Calculated properties

Zr2Zn(107) (space group #139)
functional: r²SCAN+rVV10
vacuum work function: 3.81 eV

LiZn3Ga(102) (space group #11)
functional: r2SCAN
vacuum work function: 4.00 eV

TaNbB (space group Cmcm), (101) surface
functional: r²SCAN+rVV10
vacuum work function: 4.54 eV

Mg3NiSi3 (space group C2/m), (10-1) surface, no spin
functional: r2SCAN
vacuum work function: 3.86 eV